First-principles data

[PET-OMat-S (machine-learned potential)] Cu2GaPSe4 [I-42m], on the lattice of Cu2GaAsSe4: lowest optical phonon frequency at Γ (imaginary shown as negative) = 46.10 cm^-1